When holes in Ba3SrSi8O8N8 (space group P1) is calculated with r2SCAN + spin-orbit coupling, the absolute Seebeck coefficient S(T = 300 K) at doping level N = 1e+18 cm⁻³ is 608 μV K⁻¹, the absolute Seebeck coefficient S(T = 300 K) at doping level N = 1e+19 cm⁻³ is 410 μV K⁻¹, the absolute Seebeck coefficient S(T = 300 K) at doping level N = 1e+20 cm⁻³ is 214 μV K⁻¹ and the absolute Seebeck coefficient S(T = 300 K) at doping level N = 1e+21 cm⁻³ is 65 μV K⁻¹.